* Fe4Pd3Ni (I4/mmm): SevenNet-l3i5 (machine-learned potential) bulk modulus 169 GPa
* CaWSe4 (P2/c): PET-MAD-S 1.6 (machine-learned potential) bulk modulus 47 GPa